Simulation summary

crystal  case  theory  remark  result
amorphous InGaZnO4  Zn atom (bonded to 5 O; 2.37 Å from the defect) at interstitial H (charge -1; as H on metal; nearest metals Zn at 1.7 Å, In at 1.9 Å, Zn at 2.4 Å, In at 3.1 Å and Ga at 3.5 Å)  r2SCAN meta-GGA  such values missed their lab check; a learned potential made the glass; usually not the lowest form at this charge  electric quadrupole interaction constant C_Q(⁶⁷Zn) -12.0 MHz; asymmetry parameter of the nuclear quadrupole interaction 0.77
amorphous In-Ga-Zn oxide (In:Ga:Zn = 1:3:6)  Zn atom (bonded to 3 O; to 4 O without the defect; 2.37 Å from the defect) at an O vacancy (charge +2; the missing O was bonded to 1 Ga and 3 Zn; nearest metals Ga at 2.1 Å, Zn at 2.4 Å, Zn at 2.4 Å, Zn at 2.6 Å and Zn at 2.9 Å)  LAK on r2SCAN geometries  such values missed their lab check; a learned potential made the glass; includes a lasting rearrangement of the glass  electric quadrupole interaction constant C_Q(⁶⁷Zn) 57.3 MHz
a-InZnO (In:Zn = 1:3)  Zn atom (bonded to 4 O; 2.64 Å from the defect) at interstitial H (charge +1; as a hydroxyl; nearest metals Zn at 2.5 Å, In at 2.6 Å, Zn at 2.6 Å, Zn at 2.6 Å and Zn at 2.6 Å)  r2SCAN meta-GGA  such values missed their lab check; a learned potential made the glass  electric quadrupole interaction constant C_Q(⁶⁷Zn) -17.4 MHz; asymmetry parameter of the nuclear quadrupole interaction 0.75
amorphous mixed oxide of indium, gallium and zinc in the atomic proportions 2:1:2  Zn atom (bonded to 4 O; 3.52 Å from the defect) at interstitial H (charge -1; as H on metal; nearest metals Ga at 1.7 Å, In at 1.9 Å, In at 3.0 Å, Ga at 3.0 Å and In at 3.2 Å)  LAK on r2SCAN geometries  such values missed their lab check; a learned potential made the glass; usually not the lowest form at this charge  electric quadrupole interaction constant C_Q(⁶⁷Zn) 18.2 MHz